Calculated properties

r2SCAN shifted to the HSE06 gap gives Tm2MoO6 (C2/c, No. 15) a refractive index at 589 nm for light polarized along b of 2.14, a refractive index n for 589 nm light polarised at 7° to the c axis of 2.21 and a n(589 nm) nearly ⊥ bc of 2.26.
r2SCAN shifted to the HSE06 gap + SOC predicts that BiInS2 (P3m1, No. 156) has a n⊥c (λ = 589 nm) of 4.44 and a c-axis refractive index at 589 nm of 4.32.
r2SCAN+U shifted to the HSE06 gap gives CaYV2O6 (Pc, No. 7) an index of refraction at 589 nm almost perpendicular to the ab-plane of 2.33, a refractive index at 589 nm for light polarized along b of 4.07 and a refractive index at 589 nm in a direction 3° from the a axis of 4.88.
r2SCAN+rVV10 shifted to the HSE06 gap gives ordered Hg0.2Cd0.8Te (R3m, No. 160) a n⊥c (λ = 589 nm) of 3.03 and a c-axis refractive index at 589 nm of 3.14.
r2SCAN+rVV10 shifted to the HSE06 gap gives C8H9BrN2O (P2_1, No. 4) a refractive index at 589 nm in a direction 48° from the a axis of 1.78, a refractive index at 589 nm for light polarized along b of 1.80 and a refractive index n for 589 nm light polarised at 39° to the c axis of 1.82.
r2SCAN shifted to the HSE06 gap gives barium chlorate (Ba(ClO3)2) (Fdd2, No. 43) an index of refraction for a-polarized light (589 nm) of 1.68, a refractive index at 589 nm for light polarized along b of 1.69 and a c-axis refractive index at 589 nm of 1.61.
r2SCAN+rVV10 shifted to the HSE06 gap predicts that NaLiBrCl (P63mc) has a n⊥c (λ = 589 nm) of 1.65 and a c-axis refractive index at 589 nm of 1.64.
r2SCAN+rVV10 shifted to the HSE06 gap gives C13H14BrNO (P21) a refractive index at 589 nm for light polarized along b of 1.61, a n(589 nm) nearly ⊥ bc of 1.81 and a refractive index n for 589 nm light polarised at 6° to the c axis of 1.96.